Calculated properties

* MgScInSiO$_{6}$ [R3, #146]: HSE06 (remark: doubtful) hole mass (harmonic mean over directions) 1.740 m_e